Cs3KPu2Br9 (C2/m) by r²SCAN+rVV10 → total magnetic moment per atom 0.0 μB/atom